Computed values

compound  functional  result
Zn in place of one Ta atom 1.2 Å below the Si-terminated TaSi2(10-12) surface  rev-vdW-DF2  height of Zn above the clean surface's top atoms -0.52 Å; displacement of Zn from the lattice site 0.76 Å; distance from Zn to the nearest Si 2.70 Å; distance from Zn to the nearest Ta 3.15 Å; Bader charge of Zn 0.25 e; largest displacement of a host atom 0.60 Å
Zn-doped Mo(100) (one substitutional dopant, site 1.4 Å below the surface)  rev-vdW-DF2  height of Zn above the clean surface's top atoms -1.24 Å; displacement of Zn from the lattice site 0.20 Å; distance from Zn to the nearest Mo 2.86 Å; Bader charge of Zn -0.17 e; largest displacement of a host atom 0.55 Å